{"formula": "unsupported (111) nanosheet comprising 5 cationic layers of orthorhombic Pca21-ZrO2", "case": "polar axis [001], coverage of 2 H2O per 46 Å² on each face, with 1 H⁺ per 46 Å² shifted from the positive face to the negative face", "xc": "r2SCAN+rVV10", "remark": "not checked against measurements", "mean bond distance from O to its 3 nearest-neighbor cations at the surface the polarization points away from [angstrom]": 2.14, "average Bader charge of O bonded to 3 cations at the negative polar face [e]": -1.33, "mean bond distance from O to its 4 nearest-neighbor cations at the surface the polarization points away from [angstrom]": 2.19, "average Bader charge of O bonded to 4 cations at the negative polar face [e]": -1.35, "mean bond distance of OH with 1 neighboring cation at the surface with negative polarization charge [angstrom]": 2.08, "average QTAIM charge of OH with 1 cation neighbor at the surface with negative polarization charge [e]": -0.69}
{"formula": "m-Hf0.5Zr0.5O2 (110) slab in vacuum (P21/c, 8 cation layers)", "case": "clean slab, biaxial strain ε = +1.5%, Hf planes alternating with Zr planes", "xc": "HSE06 on r2SCAN+rVV10 geometries", "remark": "not checked against measurements; the k-mesh can miss a band edge", "depth of the valence band maximum below the higher of the two surface vacuum levels [eV]": 6.73, "IE (lower-E_vac face) [eV]": 6.71, "electron affinity χ on the side with the higher vacuum level [eV]": 1.61, "electron affinity of the surface with the lower vacuum level [eV]": 1.60, "theoretical electronic band gap (counting any surface states) [eV]": 5.1}
{"formula": "bare (001) surface of C54-TiSi2", "case": "C atom (in C2H5; bonded to 3 H and C, and to Ti of the surface) of reacted GaEt3 (split into C4H10Ga (on Si and Ti) and C2H5 (on Si and Ti)), adsorbed at an areal density of 0.64/nm²", "xc": "r2SCAN+rVV10", "remark": "the thin slab distorts; the surface is metastable, as it has a lower form; other products may be lower", "smallest bond length d(C–H) [angstrom]": 1.09, "largest bonded C–H distance [angstrom]": 1.11, "d(C–C) [angstrom]": 1.53, "d(C–Ti_surf) [angstrom]": 2.68, "perpendicular height above the outermost heavy atom of the adsorbate-free substrate [angstrom]": 2.5}
{"formula": "substitutional Pt on the S site in freestanding 1T-PtS2 monolayer", "xc": "dielectric-dependent range-separated hybrid r2SCAN", "remark": "the defect holds the carrier little better than the perfect sheet does; such values missed their lab check", "(0/1-) level relative to the valence band maximum [eV]": 3.00, "(0/1-) level's depth below the conduction band minimum [eV]": 0.16, "vacuum-aligned ε(0/-1) [eV]": -4.26}